Computed values

Crystal; Symmetry; System; Method; Remark; Result; measured
TaSTe; R3m, no. 160; -; PBE+D3(BJ); -; lowest zone-center optical phonon frequency (negative if imaginary) 126.3 cm^-1; -
GeBiInTe4; -; two-dimensional crystal, +1% in-plane biaxial strain; SevenNet-l3i5 (machine-learned potential); -; "strain energy 1.166 meV/atom; mean in-plane stress (σxx + σyy)/2 (negative in compression) 0.791 N/m"; -
TiCa2SiO6; P4/mmm, no. 123; -; GGA-PBE; -; "lattice parameter a 5.268 angstrom; c-axis lattice parameter 3.816 angstrom; density 3.954 g/cc; average nearest-neighbor distance 1.988 angstrom"; -
ZrGe3Si2N8; Pm; -; MACE-MPA-0 (machine-learned potential); without LO-TO splitting; maximum zone-center phonon frequency (no LO-TO splitting) 814 cm^-1; -
VS; Cmcm, no. 63; -; RPBE; doubtful: a missing or small moment may come from starting with too little spin, or none; formation energy from the elements -0.8 eV atom⁻¹; VS (B8, P63/mmc): formation enthalpy -188 kJ/mol (298 K)
In2Zr3Na3C2; P-4m2, no. 115; -; r²SCAN; -; formation energy from the elements 0.0 eV atom⁻¹; -
Nb3Si3C4Ge2; P3m1, no. 156; at 20 GPa; RPBE; -; near-Fermi-level density of states (DOS, window half-width ≈ 0.4 eV) 0.396 states/eV per atom; -
cubic Cs3Sb; Fm-3m; -1% uniaxial strain along [110]; PBE+rVV10L; -; electron effective mass m* 0.14 m_0; -